Calculated properties

- Sc6Sn2C (P-3m1): DFT (r2SCAN) (remark: doubtful: the average over energy may be far from the value at the Fermi level itself, and can even change the other way) density of states within about 0.2 eV of the Fermi level 1.201 states/eV per atom
- HfPd7 (Fm-3m): revTPSS density of states within about 0.2 eV of the Fermi level 0.906 states/eV per atom
- tetragonal MnCo2PtNi4 (#123): DFT (r2SCAN) density of states within about 0.2 eV of the Fermi level 0.702 states/eV per atom, spin polarisation near the Fermi level -52.95 %, shear modulus (Hill average) 73.54 GPa, Young's modulus (Hill average) 196.3 GPa, elastic constant C11 237.7 GPa, elastic constant C12 208.8 GPa
- monoclinic ordered BaSi0.25Ge0.75 (#8), +1.6% strain along [010], no Poisson relaxation: DFT (r2SCAN) density of states within about 0.2 eV of the Fermi level 0.276 states/eV per atom, energy relative to the unstrained cell 1.523 meV/atom, uniaxial stress, positive in tension 0.926 GPa
- orthorhombic Fe2Rh3Pt2Ni (#38): DFT (r2SCAN) density of states within about 0.2 eV of the Fermi level 1.071 states/eV per atom, spin polarisation near the Fermi level -14.16 %, largest spin moment on one atom 3.151 μB
- tetragonal FeRuPt4Ni4 (#99), under biaxial strain of +1.5% in the (110) plane: mBEEF density of states within about 0.2 eV of the Fermi level 0.912 states/eV per atom, spin polarisation near the Fermi level -43.24 %, largest spin moment on one atom 3.127 μB
- trigonal W2SnS6 (#156), under biaxial strain of -1% in the (0001) plane: vdW-DF2 density of states within about 0.2 eV of the Fermi level 0.071 states/eV per atom
- TaLi5Zn4 (P4/mmm): hybrid DFT (HSE06) (remark: doubtful) density of states within about 0.2 eV of the Fermi level 0.403 states/eV per atom
- Sc5Sb4Se (I4/m), -0.75% uniaxial strain along [100]: DFT (r2SCAN) density of states within about 0.2 eV of the Fermi level 0.260 states/eV per atom, energy relative to the unstrained cell 0.580 meV/atom, uniaxial stress, positive in tension -0.974 GPa
- WGaP (C2): DFT (PBEsol) (remark: doubtful: it relaxed to a cell whose proportions differ from the given one's by over 8%) density of states within about 0.2 eV of the Fermi level 0.266 states/eV per atom
- triclinic Ag5Al2 (#2): hybrid DFT (HSE06) density of states within about 0.2 eV of the Fermi level 0.213 states/eV per atom
- monoclinic In2Se (diindium selenide) (#12): WC density of states within about 0.2 eV of the Fermi level 0.173 states/eV per atom
- TaMo2Se6 (Cm): revTPSS density of states within about 0.2 eV of the Fermi level 0.386 states/eV per atom
- Pt2Si (P-62m), +4.5% shear strain between [1-100] and [0001]: DFT (r2SCAN) density of states within about 0.2 eV of the Fermi level 0.199 states/eV per atom, energy relative to the unstrained cell 8.746 meV/atom, shear stress 4.218 GPa
- tetragonal Y2RuZnC (#123), under biaxial strain of -1% in the (100) plane: optPBE-vdW density of states within about 0.2 eV of the Fermi level 0.327 states/eV per atom, energy relative to the unstrained cell 4.008 meV/atom, mean in-plane stress, positive in tension -3.364 GPa
- orthorhombic Y2Ir2Co (#71), at p = 15 GPa: DFT (PBEsol) density of states within about 0.2 eV of the Fermi level 0.979 states/eV per atom, spin polarisation near the Fermi level -44.20 %, largest spin moment on one atom 0.854 μB, orbital moment of the most magnetic element 0.093 μB
- monoclinic Ag2SnSbSe4 (#10), lattice parameters set to Ag2SnSbTe4 values: r²SCAN+rVV10 density of states within about 0.2 eV of the Fermi level 0.284 states/eV per atom
- Hf3Ti3CN2 (P31m): r²SCAN+D3(BJ)-ATM density of states within about 0.2 eV of the Fermi level 0.906 states/eV per atom
- cubic MnAu2Sn (#225): MS2 density of states within about 0.2 eV of the Fermi level 0.263 states/eV per atom, mean Fermi velocity 9.382 10⁵ m/s, spin polarisation near the Fermi level -37.69 %, largest spin moment on one atom 4.030 μB
- monoclinic Pt2Pd2Co5 (#12): OFR2 density of states within about 0.2 eV of the Fermi level 0.908 states/eV per atom, spin polarisation near the Fermi level -66.03 %, largest spin moment on one atom 1.897 μB
- B2 IrAl (Pm-3m), +1.5% biaxial strain in the (111) plane, other dimensions held: SCAN+rVV10 density of states within about 0.2 eV of the Fermi level 0.266 states/eV per atom, energy relative to the unstrained cell 12.73 meV/atom, mean in-plane stress, positive in tension 9.307 GPa
- orthorhombic Ta2W3C2N3 (#38), under biaxial strain of -4.5% in the (010) plane: optB88-vdW (remark: doubtful: the k-mesh, or the interpolation on it, may be too coarse) density of states within about 0.2 eV of the Fermi level 0.191 states/eV per atom
- tetragonal SrAg4 (#139), under biaxial strain of +0.8% in the (100) plane: DFT (PBEsol) density of states within about 0.2 eV of the Fermi level 0.378 states/eV per atom, energy relative to the unstrained cell 0.338 meV/atom, mean in-plane stress, positive in tension 0.188 GPa
- orthorhombic MoIrCo5Al (#38), under biaxial strain of -1.5% in the (100) plane: DFT (PBEsol) (remark: doubtful: the average over energy may be far from the value at the Fermi level itself, and can even change the other way) density of states within about 0.2 eV of the Fermi level 1.196 states/eV per atom